First-principles data

compound & symmetry & system & theory & remark & result \\
\hline
monoclinic FeCo3Au3 & No. 8 & - & PBEsol & - & density of states within about 0.2 eV of the Fermi energy 0.823 states/eV per atom; spin polarization near the Fermi level -62.33 %; highest spin moment of any atom 2.737 μ_B \\
h-W2N3 & - & under uniaxial strain of +3.6% in the [0001] direction & HSE06+D3(BJ) & - & density of states within about 0.2 eV of the Fermi energy 0.276 states/eV per atom; E(ε) − E(0) 5.255 meV per atom; axial stress under uniaxial loading (tensile positive) 3.619 GPa \\
cubic Ni7Sb & No. 225 & - & r²SCAN & - & density of states within about 0.2 eV of the Fermi energy 1.118 states/eV per atom; spin polarization near the Fermi level -63.55 %; highest spin moment of any atom 0.848 μ_B \\
tetragonal SrCuZnAs2 & No. 119 & - & PBEsol & - & density of states within about 0.2 eV of the Fermi energy 0.344 states/eV per atom \\
B19 TiPt & No. 51 & under uniaxial strain of +1.5% in the [010] direction & r²SCAN & - & density of states within about 0.2 eV of the Fermi energy 0.920 states/eV per atom; average band velocity magnitude at EF 3.276 10⁵ m/s; E(ε) − E(0) 3.438 meV per atom; axial stress under uniaxial loading (tensile positive) 4.674 GPa \\
orthorhombic Ti3SiB & No. 63 & pressurized to 2 GPa & HSEsol & - & density of states within about 0.2 eV of the Fermi energy 0.464 states/eV per atom \\
AgCuCl6 & R-3 & - & PBEsol+U & - & density of states within about 0.2 eV of the Fermi energy 0.911 states/eV per atom \\
trigonal Na2MoF6 & No. 162 & - & MS1 & - & density of states within about 0.2 eV of the Fermi energy 0.888 states/eV per atom; spin polarization near the Fermi level 100 %; highest spin moment of any atom 1.758 μ_B \\
Nb3TiGe2Sn2 & P3m1 & - & HISS & - & density of states within about 0.2 eV of the Fermi energy 0.369 states/eV per atom \\
monoclinic Nb3W2 & No. 12 & keeping the V3W2 lattice & LDA & - & density of states within about 0.2 eV of the Fermi energy 0.491 states/eV per atom \\
orthorhombic TaRh5 & No. 65 & - & HSE06 & - & density of states within about 0.2 eV of the Fermi energy 0.491 states/eV per atom; Hill shear modulus 159.1 GPa; Young's modulus (Voigt–Reuss–Hill average) 402.5 GPa; VRH Poisson's ratio 0.265; longitudinal wave velocity of the polycrystalline aggregate 6.028 km/s; speed of sound (shear waves, polycrystal) 3.410 km/s \\
rhombohedral CoNi2Ge4 & No. 166 & - & GAM & - & density of states within about 0.2 eV of the Fermi energy 0.437 states/eV per atom \\
NiFe3O6 & Cmmm & -3% uniaxial strain along [001] & HSE06 & - & density of states within about 0.2 eV of the Fermi energy 0.096 states/eV per atom; spin polarization near the Fermi level -63.26 %; highest spin moment of any atom 4.093 μ_B; E(ε) − E(0) 9.141 meV per atom; axial stress under uniaxial loading (tensile positive) -9.444 GPa \\
TlAs2 & P6/mmm & - & r²SCAN & - & density of states within about 0.2 eV of the Fermi energy 0.430 states/eV per atom; average band velocity magnitude at EF 10.12 10⁵ m/s \\
orthorhombic TiMnPdCd & No. 47 & (010)-plane biaxial strain: -1.5% & r²SCAN & doubtful & density of states within about 0.2 eV of the Fermi energy 0.694 states/eV per atom; average band velocity magnitude at EF 3.551 10⁵ m/s; spin polarization near the Fermi level -16.82 %; highest spin moment of any atom 3.199 μ_B \\
CrFe2AuN & P4/mmm & - & mBEEF & - & density of states within about 0.2 eV of the Fermi energy 0.749 states/eV per atom; spin polarization near the Fermi level -28.14 %; highest spin moment of any atom 3.136 μ_B \\